rhombohedral LaRbS2 (R-3m, No. 166), -2.4% biaxial strain in the (10-10) plane by r2SCAN+D3(BJ)-ATM+SOC → calculated smallest valence-to-conduction band gap at the same k-point 3.070 eV
cinnabar-type HgSe (P3221), -0.5% biaxial strain in the (0001) plane by PBE0@PBE → calculated smallest valence-to-conduction band gap at the same k-point 1.701 eV; vs experiment: unstrained HgSe (F-43m): band gap 0.0 eV (zero-gap material)
orthorhombic As2Ga2In3P3 (Imm2, No. 44) by HSE06 → calculated smallest valence-to-conduction band gap at the same k-point 1.401 eV
monoclinic HfO8Si3 (C2, No. 5), at 9 GPa by PBE → calculated smallest valence-to-conduction band gap at the same k-point 4.100 eV
rock salt CdS (Fm-3m, No. 225) by GW (G0W0 from PBE) → calculated smallest valence-to-conduction band gap at the same k-point 2.207 eV; vs experiment: CdS (greenockite, P63mc): band gap 2.4 eV
rutile O2Sn, +1.2% biaxial strain in the (110) plane by HSEsol → calculated smallest valence-to-conduction band gap at the same k-point 2.414 eV; vs experiment: unstrained O2Sn (rutile, P42/mnm): band gap 3.7 eV (0 K)
BaPI (Cc) by PBE+D3 → calculated smallest valence-to-conduction band gap at the same k-point 0.312 eV
tetragonal LaLuO6Sc2 (I-42m, No. 121) by HSE03 → calculated smallest valence-to-conduction band gap at the same k-point 4.634 eV
trigonal LaO3Y (P3m1, No. 156) by HSE06@PBE → calculated smallest valence-to-conduction band gap at the same k-point 6.239 eV
PbSi4C5 (I-4) by HSE06@PBE → calculated smallest valence-to-conduction band gap at the same k-point 3.221 eV
monoclinic GeO6SiTi (P2, No. 3), -3% biaxial strain in the (001) plane, other dimensions held by r2SCAN → calculated smallest valence-to-conduction band gap at the same k-point 5.092 eV
tetragonal BiNaO2 (P4mm, No. 99) by HSE06@PBE → calculated smallest valence-to-conduction band gap at the same k-point 2.571 eV
hexagonal La2O2S, +2.4% uniaxial strain along [0001] by PW91 → calculated smallest valence-to-conduction band gap at the same k-point 3.078 eV
trigonal BGa2In3N6 (P3m1, No. 156) by HSE06@PBE → calculated smallest valence-to-conduction band gap at the same k-point 1.116 eV
akimotoite (MgSiO3) (R-3) by PBEsol → calculated smallest valence-to-conduction band gap at the same k-point 6.037 eV; vs experiment: MgSiO3 (enstatite, Pbca): band gap 8.8 eV (300 K, normal-incidence specular reflectance)
defect chalcopyrite HgGa2Se4 (I-4), -0.75% uniaxial strain along [001] by PBEsol → calculated smallest valence-to-conduction band gap at the same k-point 0.920 eV; vs experiment: unstrained HgGa2Se4 (thiogallate, I-4): smallest direct gap 1.95 eV (300 K, optical)